DFT results

| formula | symmetry | system | theory | remark | result |
|---|---|---|---|---|---|
| clean a-InGaZnO4 slab | - | In atom (bonded to 3 C, and to O of the surface) of intact adsorbed InEt3, adsorbed at an areal density of 0.86/nm² | HSE06 ΔSCF on r²SCAN+rVV10 geometries | not checked against measurements; one small patch, and a learned potential made the glass; at best metastable, as a reacted form is lower | core-level In 3d5/2 binding-energy shift (relative to In bonded to 3 C in gaseous InEt3) -0.58 eV |
| Ta2N | P-31m | O migration by the interstitial mechanism, in the fastest direction, within the (001) plane, under 1 bar of O2, as if the solution stayed dilute and no compound formed | r²SCAN+rVV10 + harmonic transition-state theory on rescaled r²SCAN geometries and vibrations | not checked against measurements; beyond the dilute limit, so only a formal value | log10 of the permeability in atoms/(m s) (100 °C) 25.5; log10 of the permeability in atoms/(m s) (400 °C) 21.8; log10 of the permeability in atoms/(m s) (800 °C) 20.2 |
| NiAl | Pm-3m | Cl on Ni's site | DFT (PBEsol) | not checked against measurements | formation energy relative to that of Cl's most stable site (extreme Ni-rich limit, where a native defect costs no energy) 0.74 eV; formation energy relative to that of Cl's most stable site (extreme Al-rich limit, where a native defect costs no energy) 0.00 eV; formation energy relative to that of Cl's most stable site (chemical potentials midway between their two extremes) 0.00 eV |
| NO substituting for S in freestanding monolayer 2H-MoS2 | - | - | hybrid DFT (HSE06) | the same atoms are lower as another defect; such values missed their lab check | transition level above valence band (+1/0) -0.03 eV; transition level below conduction band (+1/0) 2.25 eV; transition level relative to the vacuum level (+1/0) -6.41 eV; transition level above valence band (0/-1) 1.24 eV; transition level below conduction band (0/-1) 0.98 eV; transition level relative to the vacuum level (0/-1) -5.13 eV |
| cubic Y2O3 | - | Sr substituting for Y (Sr_Y), Wyckoff 8a site with 6 O neighbours, mean distance 2.28 Å, chemical potentials set to the elemental phases | rev-vdW-DF2 with HSE06 band edges | not checked against measurements | formation energy with Fermi level in mid gap 2.75 eV; most stable charge with Fermi level in mid gap -1 e |
| gaseous Si(NHSiMe3) | - | name: (trimethylsilylamido)silicon | ωB97M-V without VV10//ωB97X-D3(BJ) | not checked against measurements | mean static electronic polarizability 16.2 Å³ |
| ordinary oxygen site in the vicinity of the interface of amorphous SiO2 on amorphous InGaZnO4, model #2 | - | 3.4 Å into the amorphous InGaZnO4 from interface 2, total charge +1, reaction: O-H → H on another O, sought towards the channel's middle | HISS + transition-state theory with a kT/h prefactor | one path at one site in one model; an end point may not be fully relaxed; not checked against measurements | log10 of the zero-point-corrected forward rate per second (at 125 °C) 7.8; log10 of the zero-point-corrected forward rate per second (at 400 °C) 10.1 |
| gaseous CoHCl2⁻ | - | quartet, anion of: dichlorohydridocobalt | ωB97X-D3(BJ) | - | Co-H distance 1.613 Å; Co-Cl distance (center to ligand) 2.251 Å; Cl-Co-Cl angle 120 degrees; Cl-Co-H angle 120 degrees |
| SiO2 on Si0.75Ge0.25(001) strained to Si | - | Si atom (bonded to 4 O at 1.60 to 1.63 Å; 3.1 Å from the defect's centre; 1.4 Å into the amorphous SiO2 from the interface) at interstitial H (charge -1; 3.3 Å into the amorphous SiO2 from the interface) in a stack | hybrid DFT (HSE06) | one small model of the interface; the alloy is an ordered stand-in; a bond of the stack has broken | intrinsic-atomic-orbital (IAO) charge of Si (ground state) 1.82 e |
| amorphous In-Ga-Zn oxide (In:Ga:Zn = 1:3:2) | - | O atom (neighbours Ga at 1.90 Å (which has 3 O), Ga at 1.91 Å (4 O), Zn at 2.17 Å (5 O), In at 2.19 Å (5 O); 2.96 Å from the defect) at an O vacancy (charge 0; the missing O was bonded to 1 In and 2 Ga; nearest metals Ga at 1.5 Å, Ga at 1.6 Å, In at 2.7 Å, Zn at 3.3 Å and In at 3.5 Å) | DFT (r2SCAN) | not checked against measurements; a learned potential made the glass; with the core hole its sign may differ | initial-state O 1s binding-energy shift (relative to its element's mean in the defect-free film) 0.40 eV; initial-state O 1s binding-energy shift (relative to the same atom without the defect) -0.26 eV |
| wurtzite ZnO | P63mc | In on Zn's site next to Mg on Zn's site, charge +1, atom: Mg with 4 O at 1.94 to 1.99 Å, part of the defect | DFT (r2SCAN) | - | Bader charge of Mg (ground state) 1.66 e |
| W substituting for Ti at the (011) twin boundary in C54 TiSi2 | - | 0.88 solute atoms per nm², with a the shortest axis and c the longest | RPBE | not checked against measurements; the solute's site lies off the boundary plane | segregation energy from the same sort of site in bulk TiSi2 (negative if bound) (most stable site) 0.08 eV |
| zinc-blende GaAs | F-43m | interstitial B, charge +1 | DFT (PBEsol) | from a small supercell, whose images affect the defect strongly | distance from B to Ga (the nearest Ga) 1.99 Å; stretching force constant between B and Ga (the nearest Ga) 12.7 eV/Å²; distance from B to As (the 3 nearest As) 2.12 Å; stretching force constant between B and As (the 3 nearest As) 6.0 eV/Å² |
| β-Si3N4 | No. 176 | complex of P substituting for Si and H in an interstitial position (P_Si–H_i), spin magnetic moments of 0 and 1 μB in charge states +2 and +1, respectively, metastable in charge state +1 | hybrid DFT (HSE06) | one charge is never the lowest (negative U); the pair isn't bound at some charges; such energies were too low in their lab check | vertical photoionization energy (electron release from charge +1) 3.52 eV; vertical emission energy if radiative (hole capture at charge +1) 2.24 eV |
| reaction Al(N(CH3)2)2(EtCp)* → Al(N(CH3)2)(EtCp)* + N(CH3)2* on Al-terminated RuAl(100) | - | - | r²SCAN+rVV10//rev-vdW-DF2 | the same calculation in rev-vdW-DF2 missed its lab check | activation barrier from the adsorbed reactant 1.00 eV; energy of the transition state relative to the gas-phase reactant -2.27 eV |
| polar orthorhombic (Pca21) HfO2 with Ti on 6.25% of the cation sites | - | fully relaxed Hf30Ti2O64 supercell, one special quasi-random structure | DFT (LDA) | not checked against measurements | Hill bulk modulus 231 GPa; Hill shear modulus 118 GPa |
| Al2O3 layer on the (0001) surface of GaN | - | O vacancy (charge 0; 4.8 Å into the amorphous Al2O3 from the interface at the Ga face (0001) of GaN; nearest its centre are Al at 1.5 Å, Al at 1.6 Å and Al at 1.9 Å) in a stack | PBEsol on HSE06 geometries | atoms' shifts narrowly missed their lab check; one small model of the interface; the glass has partly ordered | initial-state O 1s binding-energy shift caused by the defect (one atom 2.8 Å from the defect's centre, the lower in value of 2 sorts there) -0.22 eV; initial-state O 1s binding-energy shift caused by the defect (one atom 2.8 Å from the defect's centre, the higher in value of 2 sorts there) 0.04 eV; initial-state O 1s binding-energy shift caused by the defect (mean over 2 atoms 2.9 Å from the defect's centre, the lower in value of 2 sorts there) -0.12 eV; initial-state O 1s binding-energy shift caused by the defect (one atom 2.9 Å from the defect's centre, the higher in value of 2 sorts there) 0.07 eV; initial-state Al 2p binding-energy shift caused by the defect (one atom 2.9 Å from the defect's centre) 0.04 eV; initial-state O 1s binding-energy shift caused by the defect (one atom 3.1 Å from the defect's centre) 0.00 eV |
| α-cristobalite SiO2(101) with 4.9 single silanols per nm² | - | reaction O-Hf(NEtMe)3* + N2H4 → O-Hf(NEtMe)2(NHNH2)* + HNEtMe (co-reactant's ligand exchange; following O-H* + Hf(NEtMe)4 → O-Hf(NEtMe)3* + HNEtMe; the grafted Hf is bonded to one O and one OH of the surface), 1.63 nm² cell | rev-vdW-DF2//r²SCAN+rVV10 | r2SCAN+rVV10 missed its lab check on barriers; a barrierless path may exist; a higher saddle may lie on the way; a lower path may exist; other bonds change too | reverse barrier (from the adsorbed products) 1.35 eV |
| amorphous Ga-Zn oxide (Ga:Zn = 1:2) | - | O atom (bonded to 2 Ga and 2 Zn; 3.59 Å from the defect) at interstitial H (charge +1; as a hydroxyl; nearest metals Ga at 2.4 Å, Zn at 2.5 Å, Zn at 2.5 Å, Zn at 2.6 Å and Zn at 2.8 Å) | HSE06 on r²SCAN geometries | such values missed their lab check; a learned potential made the glass; includes a lasting rearrangement of the glass | quadrupole coupling C_Q of ¹⁷O -3.31 MHz |
| bare Cu(111) surface | - | reaction acetone → C3H5O* + H* (by C-H scission), in-plane cell area 0.88 nm², pressure of the gas 10 Pa | transition-state theory on rev-vdW-DF2//r²SCAN+rVV10 | this method missed its lab check on sticking probabilities; assumes that the H is carried off | log10 of the net rate per site in s⁻¹, ignoring competing reactions (150 °C) -5.6; log10 of the net rate per site in s⁻¹, ignoring competing reactions (250 °C) -4.6; log10 of the net rate per site in s⁻¹, ignoring competing reactions (350 °C) -3.8; log10 of the net rate per site in s⁻¹, ignoring competing reactions (450 °C) -3.2 |
| an O vacancy near the interface of Al2O3 on Al0.25Ga0.75N(0001) | - | 3.0 Å into the amorphous Al2O3 from interface 1, the Ga face, (0001), of Al0.25Ga0.75N against Al2O3, at a site bonded to 4 Al | hybrid DFT (HSE06) | one site in one model; a lower structure may be missing; this method missed its lab check | vertical level above valence band of Al0.25Ga0.75N (charge +1 to +2) 1.60 eV; relaxation energy after the vertical transition (charge +1 to +2) 1.62 eV; mass-weighted displacement ΔQ between the charge states (+2/+1) 3.4 amu^½ Å |
| gas-phase reaction MoOF4 + SiH4 → Mo(O)HF3 + SiH3F | - | - | CCSD(T)//PBE0-D3(BJ) | not checked against measurements | activation enthalpy at 298 K (one step, from separated reactants) 87.1 kJ/mol |
| parallel bilayer MoSe2 on the sliding pathway with initial state AbA BcB and final state AbA CaC | - | biaxial strain ε = +2%, site order: bottom to top, uppercase = anion | r²SCAN+rVV10 | not checked against measurements | peak interlayer shear stress 438 MPa; 2D elastic constant C11 of one layer 104.9 N/m; 2D elastic constant C12 of one layer 25.2 N/m |
| In2O3 in the amorphous state | - | O atom (bonded to 3 In; 3.86 Å from the defect) at an O vacancy holding one H (charge -1; as H on metal; the missing O was bonded to 3 In; nearest metals In at 1.4 Å, In at 1.9 Å, In at 2.3 Å, In at 3.1 Å and In at 3.8 Å) | HSE06 on r²SCAN geometries | such values missed their lab check; a learned potential made the glass; metals trap two of the electrons, and in HSE06 such forms are almost never as stable as charge +1 | quadrupole coupling C_Q of ¹⁷O 4.30 MHz |
| rutile TiO2 | - | H in an interstitial position (H_i), charge 0, spin 1/2, about C1 symmetry, nucleus: O with 3 Ti at 1.88 to 2.02 Å, 2.02 Å from the atom with the most spin | r²SCAN on HSE06 geometries | - | net spin on the atom (in its Voronoi cell) 0.011 electrons |
| zinc-blende GaP | F-43m | B on P's site | DFT (r2SCAN) | the spin is unsure | unpaired electrons (charge -1) 1; unpaired electrons (charge -2) 0.0; local moment on the B atom (charge -1, in its PAW sphere) 0.12 μB |
| Ru at an W site in a-W2N | - | average over sites | DFT (r2SCAN) | a learned potential made the glass | Bader charge of Ru -0.54 e; Bader volume of Ru 16.4 Å³; magnetic moment of Ru 0.0 μB; distance from Ru to its nearest atom 2.40 Å |
| the aqueous cleavage of the Si-C bond of Si(OH)F2-CH3 (a cluster model of a low-k organosilicate) by acid hydrolysis with H3O⁺ | - | 3 further explicit waters, etchant at 1 mol/L, an alternative to the lowest path found, associative path | LC-ωPBE-D3(BJ)/SMD//B3LYP-D4 | this method missed its lab check; probably too high, as the hydronium must stay beside the bond | Gibbs energy barrier at 25 °C (largest rise from the reactants or any minimum reached first) 192.0 kJ/mol |
| EDA-assisted Si–Si hydrolysis step in aqueous silicon etching (cluster model SiH(SiH3)2-SiH3) | - | with 3 extra explicit water molecules and 1 M etchant, via an associative route | ωB97M-V/SMD//B3LYP-D4 | this method missed its lab check | gas-phase electronic part of the Gibbs energy barrier at 25 °C 58.6 kJ/mol; continuum solvation part of the Gibbs energy barrier at 25 °C -22.6 kJ/mol; zero-point part of the Gibbs energy barrier at 25 °C -6.2 kJ/mol; thermal enthalpy part of the Gibbs energy barrier at 25 °C 1.0 kJ/mol; entropic (-TΔS) part of the Gibbs energy barrier at 25 °C 50.7 kJ/mol |
| 4H-SiC | No. 186 | Co substituting for C (Co_C), 4H phase, k site of the C sublattice, net charge +1, off-center relaxation of Co to a vacancy–interstitial-type geometry, N_def = 1 x 10^20 cm^-3, no phonon scattering by free electrons or holes, RTA solution at T = 300 K | PBEsol (partly with r²SCAN force constants) + T-matrix and Boltzmann transport | the same calculation in r2SCAN missed its lab check on dopants that give free carriers; the defect's scattering is probably a little low; from a small supercell, whose images affect the defect strongly; rough, as a distortion around the defect is nearly unstable | phonon frequency (below which 50% of the heat is carried) 3.4 THz; phonon mean free path (below which 50% of the heat is carried) 310 nm |
| Mo2C | No. 60 | Co in an interstitial position (Co_i) | RPBE on r²SCAN geometries | not checked against measurements | solution energy (against bulk Co) 3.38 eV |
| Ge:In (Fd-3m, 3.12 at.% substitutional, N_In = 1.4×10²¹ cm⁻³) | - | neutral dopants arranged periodically, fixed undoped r2SCAN cell, without spin-orbit interaction, Ec evaluated at L | HSE06 on r²SCAN geometries | not checked against measurements | energy of the conduction valley at Γ relative to the band edge (undoped host) -0.047 eV; change on doping in the energy of the conduction valley at Γ relative to the band edge 0.011 eV; energy of the conduction valley at 0.81 of the way from Γ to X relative to the band edge (undoped host) 0.323 eV; change on doping in the energy of the conduction valley at 0.81 of the way from Γ to X relative to the band edge -0.024 eV |